ordered Ga₀.₄Al₀.₆As (C2), As_{Al}⁰ (site 2 of 2), 40-site supercell, all Δμ = 0 relative to the elemental phases
functional: DFT (r2SCAN)
E_f: 2.76 eV

NiSiP₂ (P-4m2), V_{P}⁰, 32-site supercell, all Δμ = 0 relative to the elemental phases
functional: DFT (r2SCAN)
E_f: 3.17 eV